## amorphous Si42C10O64 cell representing H-free SiOC with 9 at.% C, reaction Si-O + H2O → Si-OH + H-O of one molecule with one Si-O bond, breaking one 1.67 Å bond, chosen for its low saddle-point energy, between an attacked Si with 4 O ligands and a leaving O linking 2 Si at an angle of 133°
r²SCAN on r²SCAN+rVV10 geometries results
remark: not checked against measurements; the glass is a bond-switching model; other bonds change too
relative energy ΔE of the reactant complex (free gas + empty glass = 0): -0.67 eV

## Si3N4 with an amorphous structure, reaction Si-N + H2 → Si-H + H-N of one molecule with one Si-N bond, single reaction site picked for a low TS: breaking bond 1.79 Å, first shell of attacked Si 4 N, first shell of leaving N 3 Si, angles to the bond at leaving atom 108° and 123°
rev-vdW-DF2 on r²SCAN+rVV10 geometries results
remark: not checked against measurements; a learned potential made the glass
relative energy ΔE of the reactant complex (free gas + empty glass = 0): 0.89 eV

## a-SiN:H with 20 at.% H (Si44N62H26 model), reaction Si-H + H2S → Si-SH + H2 of one molecule with one Si-H bond, single site chosen for low product energy, bond length: 1.48 Å, attacked Si coordination: 1 H + 3 N, leaving H coordination: 1 Si
r²SCAN+rVV10 results
remark: not checked against measurements; the glass is a bond-switching model
relative energy ΔE of the reactant complex (free gas + empty glass = 0): -0.69 eV

## hydrogenated amorphous silicon carbide (SiC:H) with 42% H (modelled as Si40C44H60), reaction Si-Si + H2 → Si-H + H-Si of one molecule with one Si-Si bond, at one 2.29 Å bond picked for a low transition state, with the attacked Si bonded to 2 C and 2 Si, and the leaving Si to 1 H, 2 C and 1 Si at angles of 94°, 107° and 116° to the bond
r²SCAN+rVV10 results
remark: not checked against measurements; the glass is a bond-switching model
relative energy ΔE of the reactant complex (free gas + empty glass = 0): 0.12 eV

## Si27C18O45H54 supercell representing low-k OSG (SiCOH) with 2 terminal methyls per 3 Si, reaction Si-CH3 + H2 → Si-H + CH4 of one molecule with one Si-CH3 bond, site selected as typical, Si–C distance 1.83 Å, first shell of 3 O and 1 C for the attacked Si, 3 H and 1 Si for the leaving C, Si–C–neighbor angles 109°, 111°, 112°
r²SCAN on r²SCAN+rVV10 geometries results
remark: not checked against measurements; the glass is a bond-switching model
relative energy ΔE of the reactant complex (free gas + empty glass = 0): 0.03 eV

## borosilicate glass (Si30B8O72 model, Si:B = 15:4), reaction Si-O + HF → Si-F + H-O of one molecule with one Si-O bond, breaking one 1.62 Å bond, chosen for its low saddle-point energy, between an attacked Si with 4 O ligands and a leaving O linking 2 Si at an angle of 130°
PBE0-D3(BJ) on r²SCAN+rVV10 geometries results
remark: not checked against measurements; the glass is a bond-switching model
relative energy ΔE of the reactant complex (free gas + empty glass = 0): -0.31 eV

## a-SiO2 with OH:Si = 1:6 (Si36O75H6 cell), reaction Si-O + H2O → Si-OH + H-O of one molecule with one Si-O bond, attack at the Si of one SiO4 unit, 1.62 Å bond picked for low final-state energy, leaving O shared by 2 Si with a bridging angle of 152°
rev-vdW-DF2 on r²SCAN+rVV10 geometries results
remark: not checked against measurements; the glass is a bond-switching model
relative energy ΔE of the reactant complex (free gas + empty glass = 0): -0.73 eV

## fluorosilicate glass (SiOF) with 7% F (modelled as Si36F8O68), reaction Si-O + H2 → Si-H + H-O of one molecule with one Si-O bond, at one 1.63 Å bond picked for a low product, with the attacked Si bonded to 4 O, and the leaving O to 2 Si at an angle of 123° to the bond
rev-vdW-DF2 on r²SCAN+rVV10 geometries results
remark: not checked against measurements; the glass is a bond-switching model
relative energy ΔE of the reactant complex (free gas + empty glass = 0): 0.02 eV

## Si36N22C28H54 model of a-SiCN:H at 39 at% H, reaction Si-H + NH3 → Si-NH2 + H2 of one molecule with one Si-H bond, cleavage of one 1.49 Å bond chosen for a low-lying transition state, between an attacked Si bonded to 1 H, 1 N and 2 C and a leaving H bonded to 1 Si
rev-vdW-DF2 on r²SCAN+rVV10 geometries results
remark: not checked against measurements; the glass is a bond-switching model
relative energy ΔE of the reactant complex (free gas + empty glass = 0): -0.55 eV

## phosphosilicate glass with one P to eight Si (modelled as Si32P4O74), reaction Si-O + HBr → Si-Br + H-O of one molecule with one Si-O bond, at one 1.61 Å bond picked as typical, with the attacked Si bonded to 4 O, and the leaving O to 2 Si at an angle of 158° to the bond
PBE0-D3(BJ) on r²SCAN+rVV10 geometries results
remark: not checked against measurements; the glass is a bond-switching model
relative energy ΔE of the reactant complex (free gas + empty glass = 0): -0.19 eV

## Si4O5N2 with an amorphous structure, reaction Si-N + HF → Si-F + H-N of one molecule with one Si-N bond, one site selected as typical, initial bond length 1.73 Å, attacked Si linked to 2 O and 2 N, leaving-group N to 3 Si at 107° and 129° to the bond being broken
r²SCAN on r²SCAN+rVV10 geometries results
remark: not checked against measurements; a learned potential made the glass
relative energy ΔE of the reactant complex (free gas + empty glass = 0): -0.31 eV

## GeO2 with an amorphous structure, reaction Ge-O + HF → Ge-F + H-O of one molecule with one Ge-O bond, breaking one 1.73 Å bond, chosen for its low saddle-point energy, between an attacked Ge with 4 O ligands and a leaving O linking 2 Ge at an angle of 130°
PBE0-D3(BJ) on r²SCAN+rVV10 geometries results
remark: not checked against measurements; a learned potential made the glass
relative energy ΔE of the reactant complex (free gas + empty glass = 0): -0.46 eV

## TiO2 with an amorphous structure, reaction Ti-O + NH3 → Ti-NH2 + H-O of one molecule with one Ti-O bond, single typical site: bond length 1.82 Å, Ti under attack with 5 O neighbors, departing O with 2 Ti neighbors and a bond angle of 146°
r²SCAN+rVV10 results
remark: not checked against measurements; a learned potential made the glass; other bonds change too; the search is unsure in glasses with a metal
relative energy ΔE of the reactant complex (free gas + empty glass = 0): 1.01 eV

## amorphous organosilicate dielectric (SiCOH) averaging 0.33 methyl groups per silicon atom (simulated as Si30C10O55H30), reaction Si-O + NH3 → Si-NH2 + H-O of one molecule with one Si-O bond, breaking one 1.63 Å bond, chosen for its low saddle-point energy, between an attacked Si with 4 O ligands and a leaving O linking 2 Si at an angle of 126°
r²SCAN+rVV10 results
remark: not checked against measurements; the glass is a bond-switching model
relative energy ΔE of the reactant complex (free gas + empty glass = 0): -0.43 eV

## Si28B6P4O75 glass (a borophosphosilicate with Si, B and P in the atomic proportions 14:3:2), reaction P-O + H2O → P-OH + H-O of one molecule with one P-O bond, local environment of one typical 1.56 Å bond: 4 O around the attacked P, 1 P and 1 Si around the departing O, with a 147° bond angle at the latter
r²SCAN+rVV10 results
remark: not checked against measurements; the glass is a bond-switching model; other bonds change too
relative energy ΔE of the reactant complex (free gas + empty glass = 0): -0.71 eV

## amorphous SiBCN (hydrogen content 8 at.%, cell composition Si28B24N54C8H10), reaction B-C + HF → B-F + H-C of one molecule with one B-C bond, single bond of length 1.59 Å chosen for a low saddle-point energy, nearest neighbours 2 N and 1 C for the attacked B, 3 B and 1 Si for the leaving C, angles to the bond at the latter 99°, 116° and 126°
rev-vdW-DF2 on r²SCAN+rVV10 geometries results
remark: not checked against measurements; the glass is a bond-switching model; this glass's gap and easiest reactions may be those of defects
relative energy ΔE of the reactant complex (free gas + empty glass = 0): -0.78 eV